Relaxed structures from a DFT study of interstitial Na at the 30° Shockley partial in C (Fd-3m)

They can include metastable forms and reference structures, such as a clean host or a free molecule. Learned potentials proposed many of the starting structures, and made any amorphous part.

The defect in the dipole's cell (C576Na, net moment 1 μB), relaxed in r2SCAN:
577
Lattice="13.4648 -12.3769 0.6472 12.7765 12.3769 -0.4994 0 0 10.0687" pbc="T T T"
C 7.861 4.352 -0.154
C 7.863 5.911 -0.164
C 10.814 3.85 -0.055
C 15.179 3.862 -0.05
C 16.619 4.385 -0.084
C 16.61 5.915 -0.09
C 9.336 6.424 -0.098
C 18.055 6.433 -0.132
C 9.354 7.973 -0.071
C 9.402 1.782 -0.024
C 13.772 1.801 0.004
C 10.847 2.309 -0.019
C 15.207 2.323 -0.022
C 12.267 4.367 -0.044
C 12.259 5.908 -0.05
C 13.713 6.422 -0.048
C 13.723 7.961 -0.03
C 10.827 8.483 -0.028
C 15.172 8.471 -0.041
C 10.872 10.028 0.029
C 15.196 10.011 -0.003
C 12.339 10.545 0.044
C 8.115 -0.292 0.132
C 9.507 0.237 0.074
C 8.141 -1.854 0.204
C 18.394 -4.356 0.314
C 6.736 -3.942 0.31
C 6.735 -2.455 0.302
C 5.281 -4.428 0.373
C 19.899 -3.875 0.437
C 3.853 -1.859 0.47
C 20.017 -2.409 0.576
C 3.886 -0.281 0.563
C 2.506 0.252 0.628
C 21.472 -1.86 0.729
C 2.63 1.816 0.746
C 25.886 -0.263 0.772
C 24.469 0.267 0.815
C 4.131 2.317 0.807
C 4.163 3.863 0.867
C 21.605 -0.212 0.991
C 21.674 2.389 0.999
C 21.685 3.913 1.009
C 5.645 4.356 0.982
C 20.238 1.903 1.122
C 8.61 3.839 1.145
C 18.788 4.41 1.103
C 18.783 5.931 1.101
C 7.137 6.419 1.073
C 6.026 -0.437 1.202
C 7.183 1.744 1.157
C 15.945 1.812 1.236
C 8.639 2.293 1.189
C 17.373 2.342 1.188
C 13.002 3.854 1.222
C 17.35 3.879 1.161
C 10.073 4.361 1.184
C 14.449 4.371 1.21
C 10.068 5.907 1.179
C 14.439 5.909 1.204
C 11.531 6.422 1.207
C 15.886 6.424 1.183
C 11.547 7.966 1.23
C 15.891 7.955 1.195
C 13.007 8.479 1.242
C 14.573 -0.256 1.321
C 18.9 -0.222 1.319
C 11.655 0.251 1.328
C 16.003 0.268 1.289
C 11.591 1.794 1.263
C 13.034 2.313 1.252
C 13.044 10.022 1.288
C 14.498 10.538 1.285
C 11.753 -10.54 1.391
C 13.21 -10.026 1.391
C 13.242 -8.483 1.431
C 14.704 -7.973 1.448
C 11.788 -4.375 1.448
C 13.233 -3.858 1.436
C 13.197 -2.317 1.4
C 10.286 -1.816 1.414
C 14.639 -1.799 1.388
C 10.225 -0.272 1.357
C 7.346 0.202 1.351
C 10.353 -7.958 1.471
C 10.354 -6.426 1.479
C 14.714 -6.429 1.464
C 11.802 -5.912 1.459
C 16.179 -5.917 1.495
C 16.171 -4.37 1.481
C 8.886 -3.882 1.493
C 17.638 -3.851 1.522
C 8.86 -2.345 1.462
C 17.618 -2.309 1.459
C 6.009 -1.909 1.55
C 19.1 -1.795 1.54
C 20.235 0.441 1.548
C 19.124 -6.457 1.628
C 7.456 -5.936 1.556
C 7.45 -4.416 1.553
C 20.619 -4.417 1.726
C 4.558 -3.916 1.656
C 4.574 -2.392 1.673
C 22.109 -3.899 1.84
C 4.739 0.214 1.796
C 22.186 -2.352 1.931
C 1.788 -0.27 1.87
C 0.371 0.259 1.909
C 23.653 -1.83 1.963
C 23.769 -0.256 2.072
C 4.866 1.765 2.062
C 22.397 0.286 2.156
C 22.402 1.865 2.211
C 6.386 2.246 2.307
C 6.387 3.82 2.292
C 19.503 3.94 2.349
C 20.96 4.426 2.29
C 18.095 1.849 2.445
C 19.504 2.454 2.36
C 7.864 4.345 2.369
C 16.622 4.384 2.432
C 7.865 5.9 2.359
C 16.612 5.916 2.426
C 9.338 6.418 2.427
C 18.057 6.433 2.384
C 18.12 0.282 2.518
C 9.393 1.78 2.497
C 13.775 1.801 2.519
C 10.844 2.306 2.5
C 15.211 2.322 2.494
C 10.812 3.849 2.464
C 15.181 3.861 2.466
C 12.267 4.366 2.473
C 12.259 5.908 2.468
C 13.714 6.422 2.47
C 9.357 7.966 2.453
C 13.725 7.963 2.488
C 10.83 8.48 2.497
C 15.178 8.474 2.476
C 15.21 10.016 2.512
C 13.916 -10.549 2.636
C 12.457 -1.805 2.647
C 12.401 -0.261 2.593
C 16.727 -0.245 2.57
C 9.466 0.239 2.605
C 13.833 0.258 2.57
C 10.881 10.027 2.555
C 12.342 10.544 2.571
C 11.056 -10.009 2.679
C 15.388 -10.034 2.659
C 11.075 -8.472 2.711
C 15.426 -8.491 2.708
C 12.524 -7.963 2.7
C 12.53 -6.425 2.713
C 9.629 -5.917 2.75
C 13.984 -5.913 2.716
C 9.617 -4.386 2.739
C 13.971 -4.372 2.704
C 11.056 -3.864 2.706
C 15.426 -3.857 2.714
C 11.023 -2.325 2.673
C 15.39 -2.315 2.668
C 8.118 -1.835 2.726
C 16.842 -1.791 2.669
C 8.023 -0.301 2.66
C 16.901 -7.988 2.757
C 8.184 -6.435 2.792
C 16.913 -6.436 2.775
C 18.386 -5.927 2.845
C 18.387 -4.366 2.829
C 6.717 -3.899 2.831
C 6.701 -2.354 2.823
C 5.278 -4.419 2.89
C 19.869 -3.85 2.915
C 19.869 -2.272 2.905
C 3.888 -1.858 2.985
C 21.422 -1.786 3.147
C 3.992 -0.301 3.068
C 2.554 0.247 3.128
C 20.277 0.434 3.184
C 25.883 -0.263 3.306
C 24.468 0.268 3.346
C 2.643 1.812 3.257
C 4.136 2.31 3.32
C 21.599 -0.222 3.355
C 4.165 3.861 3.381
C 20.257 1.911 3.54
C 21.682 2.402 3.496
C 21.688 3.92 3.52
C 5.646 4.356 3.498
C 18.786 4.418 3.629
C 18.782 5.935 3.626
C 7.126 6.438 3.576
C 7.16 1.737 3.684
C 8.632 2.286 3.71
C 17.37 2.345 3.707
C 8.605 3.834 3.665
C 13.002 3.855 3.738
C 17.348 3.883 3.682
C 10.072 4.359 3.703
C 14.447 4.372 3.726
C 10.067 5.905 3.697
C 14.438 5.909 3.721
C 11.531 6.42 3.726
C 15.884 6.424 3.699
C 11.547 7.964 3.748
C 15.889 7.954 3.713
C 14.568 -0.255 3.842
C 18.964 -0.206 3.752
C 11.656 0.251 3.835
C 15.996 0.266 3.812
C 11.592 1.795 3.777
C 15.943 1.813 3.755
C 13.033 2.314 3.767
C 13.009 8.478 3.761
C 13.048 10.021 3.805
C 14.503 10.537 3.801
C 11.755 -10.539 3.914
C 13.21 -10.024 3.912
C 13.241 -8.482 3.95
C 13.196 -2.318 3.915
C 10.286 -1.816 3.924
C 14.638 -1.8 3.903
C 10.231 -0.271 3.864
C 7.269 0.201 3.936
C 10.355 -7.954 3.987
C 14.704 -7.972 3.966
C 10.356 -6.424 3.996
C 14.714 -6.428 3.982
C 11.802 -5.911 3.976
C 16.178 -5.917 4.013
C 11.787 -4.374 3.964
C 16.169 -4.368 3.998
C 8.886 -3.882 4.004
C 13.233 -3.859 3.952
C 17.636 -3.847 4.039
C 8.861 -2.345 3.973
C 17.606 -2.295 3.981
C 19.083 -1.747 4.025
C 19.121 -6.455 4.143
C 7.456 -5.934 4.066
C 7.451 -4.416 4.06
C 20.599 -4.371 4.222
C 4.554 -3.918 4.179
C 4.564 -2.399 4.209
C 5.984 -1.905 4.161
C 22.084 -3.874 4.341
C 22.118 -2.319 4.409
C 1.801 -0.271 4.377
C 4.659 0.22 4.38
C 0.384 0.259 4.416
C 23.614 -1.818 4.465
C 5.97 -0.433 4.526
C 23.703 -0.251 4.589
C 22.261 0.298 4.648
C 4.844 1.775 4.591
C 22.36 1.859 4.721
C 6.379 2.258 4.827
C 6.383 3.826 4.81
C 20.961 4.421 4.804
C 19.533 2.362 4.862
C 19.519 3.904 4.858
C 7.859 4.353 4.882
C 16.616 4.39 4.946
C 7.858 5.917 4.87
C 16.609 5.918 4.942
C 9.331 6.427 4.937
C 18.054 6.436 4.901
C 18.202 0.305 5.006
C 9.401 1.781 5.011
C 13.768 1.802 5.034
C 18.112 1.841 4.951
C 10.847 2.309 5.016
C 15.203 2.325 5.007
C 10.814 3.85 4.981
C 15.177 3.864 4.981
C 12.267 4.367 4.99
C 12.259 5.908 4.986
C 13.713 6.422 4.987
C 9.343 7.98 4.961
C 13.723 7.961 5.006
C 10.821 8.485 5.007
C 15.173 8.472 4.994
C 15.198 10.011 5.033
C 12.39 -0.261 5.108
C 16.755 -0.241 5.068
C 9.506 0.237 5.108
C 13.819 0.258 5.083
C 10.861 10.029 5.06
C 12.336 10.546 5.08
C 13.922 -10.549 5.15
C 11.04 -10.017 5.195
C 15.392 -10.035 5.174
C 11.068 -8.476 5.228
C 15.427 -8.492 5.223
C 12.521 -7.966 5.218
C 12.528 -6.426 5.23
C 13.982 -5.913 5.233
C 13.968 -4.372 5.221
C 11.053 -3.864 5.223
C 15.422 -3.855 5.23
C 11.017 -2.324 5.188
C 15.381 -2.311 5.181
C 8.141 -1.854 5.238
C 12.449 -1.805 5.161
C 16.832 -1.786 5.182
C 8.115 -0.292 5.167
C 16.901 -7.989 5.273
C 8.181 -6.433 5.308
C 16.912 -6.436 5.291
C 9.627 -5.916 5.267
C 9.614 -4.385 5.256
C 18.379 -4.36 5.342
C 6.736 -3.941 5.344
C 6.735 -2.454 5.336
C 18.383 -5.925 5.361
C 5.28 -4.427 5.407
C 19.854 -3.829 5.421
C 19.847 -2.249 5.383
C 3.854 -1.859 5.505
C 3.887 -0.281 5.598
C 21.377 -1.77 5.655
C 2.508 0.252 5.664
C 25.885 -0.263 5.807
C 24.467 0.267 5.843
C 2.631 1.817 5.781
C 4.131 2.318 5.842
C 21.511 -0.214 5.903
C 4.162 3.865 5.901
C 21.668 2.396 6.023
C 21.683 3.917 6.039
C 5.645 4.36 6.016
C 20.226 1.922 6.126
C 18.784 4.421 6.134
C 18.781 5.936 6.135
C 7.121 6.448 6.091
C 6.027 -0.437 6.237
C 7.182 1.745 6.191
C 8.638 2.294 6.223
C 17.361 2.363 6.208
C 8.608 3.841 6.178
C 17.343 3.891 6.187
C 10.071 4.364 6.218
C 14.447 4.373 6.244
C 10.064 5.911 6.211
C 14.438 5.909 6.239
C 11.529 6.424 6.241
C 15.885 6.425 6.217
C 15.891 7.956 6.23
C 14.556 -0.252 6.344
C 18.87 -0.189 6.296
C 15.979 0.275 6.308
C 11.59 1.795 6.297
C 15.934 1.82 6.261
C 13.032 2.314 6.286
C 13.002 3.855 6.256
C 11.542 7.968 6.263
C 13.005 8.48 6.276
C 13.04 10.023 6.321
C 14.496 10.538 6.32
C 11.754 -10.54 6.424
C 13.21 -10.026 6.425
C 13.186 -2.317 6.427
C 10.285 -1.815 6.448
C 14.619 -1.799 6.411
C 10.224 -0.272 6.391
C 7.346 0.203 6.386
C 11.653 0.252 6.361
C 13.241 -8.483 6.466
C 10.352 -7.956 6.504
C 14.703 -7.973 6.482
C 10.354 -6.425 6.513
C 14.712 -6.429 6.498
C 11.8 -5.912 6.493
C 16.175 -5.917 6.529
C 11.786 -4.375 6.481
C 16.163 -4.369 6.514
C 8.886 -3.881 6.528
C 13.229 -3.859 6.468
C 8.859 -2.345 6.496
C 17.576 -2.296 6.485
C 19.043 -1.745 6.504
C 20.205 0.45 6.469
C 7.456 -5.933 6.591
C 7.45 -4.415 6.588
C 17.623 -3.846 6.552
C 6.01 -1.909 6.585
C 19.118 -6.45 6.66
C 20.59 -4.358 6.738
C 4.558 -3.915 6.691
C 4.574 -2.392 6.708
C 4.739 0.214 6.831
C 22.077 -3.87 6.853
C 22.105 -2.324 6.917
C 1.787 -0.27 6.904
C 0.369 0.26 6.941
C 23.615 -1.821 6.973
C 23.745 -0.256 7.082
C 22.365 0.281 7.129
C 4.866 1.766 7.096
C 22.392 1.86 7.227
C 6.386 2.248 7.341
C 6.386 3.824 7.325
C 20.958 4.427 7.322
C 19.492 2.465 7.372
C 19.499 3.946 7.377
C 7.86 4.354 7.397
C 7.859 5.918 7.385
C 18.057 6.433 7.42
C 18.057 0.342 7.476
C 9.393 1.781 7.531
C 18.069 1.879 7.451
C 10.844 2.307 7.534
C 15.206 2.325 7.526
C 10.812 3.85 7.497
C 15.179 3.864 7.499
C 12.266 4.367 7.507
C 16.619 4.387 7.466
C 12.258 5.909 7.502
C 16.611 5.917 7.461
C 9.331 6.429 7.452
C 13.713 6.423 7.504
C 9.344 7.982 7.477
C 13.724 7.963 7.521
C 10.82 8.487 7.523
C 15.177 8.474 7.51
C 15.209 10.016 7.546
C 12.398 -0.26 7.627
C 16.682 -0.228 7.575
C 9.467 0.239 7.639
C 13.827 0.26 7.602
C 13.772 1.803 7.553
C 10.859 10.031 7.577
C 12.33 10.546 7.597
C 13.915 -10.549 7.67
C 11.051 -10.012 7.707
C 15.388 -10.034 7.693
C 11.071 -8.474 7.743
C 15.425 -8.491 7.742
C 12.522 -7.965 7.734
C 12.528 -6.426 7.747
C 13.966 -4.373 7.738
C 11.055 -3.864 7.741
C 15.414 -3.856 7.745
C 11.022 -2.325 7.707
C 15.352 -2.311 7.684
C 12.454 -1.804 7.68
C 16.77 -1.788 7.677
C 8.024 -0.301 7.695
C 16.9 -7.987 7.792
C 8.184 -6.435 7.826
C 16.911 -6.434 7.809
C 9.628 -5.917 7.784
C 13.981 -5.914 7.75
C 9.617 -4.386 7.774
C 8.118 -1.835 7.761
C 18.381 -5.921 7.878
C 5.278 -4.419 7.925
C 18.374 -4.358 7.859
C 6.717 -3.898 7.866
C 19.841 -3.82 7.944
C 6.702 -2.354 7.858
C 19.795 -2.249 7.877
C 3.888 -1.858 8.019
C 3.991 -0.301 8.102
C 20.249 0.453 8.075
C 21.389 -1.781 8.167
C 2.553 0.247 8.162
C 25.873 -0.262 8.333
C 21.589 -0.214 8.317
C 2.642 1.812 8.291
C 24.454 0.269 8.369
C 4.136 2.311 8.354
C 4.166 3.862 8.415
C 20.246 1.903 8.541
C 21.676 2.393 8.52
C 5.647 4.359 8.531
C 18.807 -0.17 8.626
C 21.685 3.914 8.552
C 7.127 6.445 8.605
C 7.16 1.738 8.718
C 8.632 2.288 8.742
C 17.364 2.351 8.737
C 8.605 3.838 8.695
C 17.346 3.884 8.717
C 10.071 4.361 8.734
C 18.786 4.413 8.664
C 10.065 5.909 8.727
C 18.782 5.932 8.662
C 15.884 6.423 8.735
C 15.889 7.953 8.748
C 18.85 -1.672 8.816
C 15.985 0.273 8.842
C 11.593 1.795 8.813
C 15.938 1.817 8.79
C 13.034 2.314 8.803
C 13.002 3.855 8.773
C 14.448 4.372 8.761
C 14.438 5.908 8.756
C 11.529 6.423 8.757
C 11.544 7.967 8.778
C 13.006 8.479 8.792
C 13.043 10.022 8.834
C 14.5 10.538 8.832
C 11.748 -10.54 8.944
C 13.206 -10.025 8.944
C 14.629 -1.798 8.937
C 10.232 -0.271 8.899
C 14.562 -0.253 8.877
C 11.658 0.252 8.871
C 13.239 -8.483 8.984
C 10.352 -7.957 9.02
C 14.702 -7.972 9
C 10.354 -6.426 9.03
C 14.713 -6.428 9.016
C 11.801 -5.912 9.01
C 16.177 -5.915 9.047
C 11.787 -4.375 9
C 16.166 -4.367 9.032
C 8.886 -3.883 9.039
C 13.231 -3.859 8.988
C 8.862 -2.345 9.008
C 13.193 -2.317 8.952
C 17.532 -2.283 8.96
C 10.287 -1.816 8.96
C 7.27 0.201 8.97
C 7.456 -5.936 9.101
C 7.451 -4.417 9.096
C 17.627 -3.836 9.065
C 19.121 -6.45 9.175
C 4.554 -3.919 9.214
C 4.564 -2.4 9.244
C 5.984 -1.905 9.195
C 20.602 -4.365 9.261
C 22.086 -3.873 9.373
C 1.798 -0.271 9.409
C 4.659 0.22 9.414
C 0.379 0.259 9.447
C 22.129 -2.326 9.455
C 23.615 -1.819 9.497
C 5.97 -0.433 9.56
C 23.703 -0.251 9.618
C 4.844 1.775 9.625
C 22.278 0.306 9.691
Na 20.234 -0.598 9.803
C 22.358 1.858 9.756
C 6.383 3.826 9.843
C 20.962 4.412 9.839
C 6.379 2.259 9.861
C 19.534 2.335 9.9
C 19.523 3.889 9.894
C 18.176 0.309 10.028
C 18.107 1.836 9.988
C 12.394 -0.261 10.147
C 16.752 -0.242 10.108
C 13.825 0.258 10.123
C 13.919 -10.549 10.184
C 11.039 -10.017 10.229
C 15.391 -10.035 10.208
C 11.02 -2.325 10.225
C 15.385 -2.31 10.222
C 12.454 -1.805 10.2
C 16.834 -1.785 10.213
C 11.067 -8.476 10.262
C 15.427 -8.491 10.257
C 12.521 -7.966 10.252
C 16.902 -7.988 10.307
C 8.181 -6.437 10.343
C 12.528 -6.426 10.265
C 16.914 -6.434 10.325
C 9.627 -5.919 10.302
C 13.983 -5.913 10.268
C 9.614 -4.386 10.291
C 13.971 -4.371 10.257
C 11.054 -3.864 10.258
C 15.425 -3.854 10.267
C 18.387 -5.922 10.395
